Calculated properties

We ran LDA on a neutral Bi-on-Na antisite defect (site 1 of 2) in Bi1 In1 Na2 Se4 (P2/m, no. 10) (32-atom cell, from the pure elements) (remark: doubtful: it includes the strain energy of another functional's geometry) and found that its defect formation enthalpy ΔHf is 1.97 eV.
We ran OFR2 on a neutral W monovacancy (site 1 of 2) in C5 Si2 Ti1 W2 (P3m1, no. 156) (40-atom cell, from the pure elements) (remark: doubtful: it includes the strain energy of another functional's geometry) and found that its defect formation enthalpy ΔHf is 2.10 eV.
When a neutral Pd monovacancy in Al4 Ca2 Pd1 Pt3 (P4̄m2, no. 115) (40-atom cell, from the pure elements) is calculated with r²SCAN, the defect formation enthalpy ΔHf is 1.18 eV.
When a neutral N-on-Li antisite (next to 4 Li, 4 N and 2 V) in Li7VN4 (P42/nmc) (48-atom cell, from the pure elements) is calculated with PBEsol, the defect formation enthalpy ΔHf is 3.24 eV.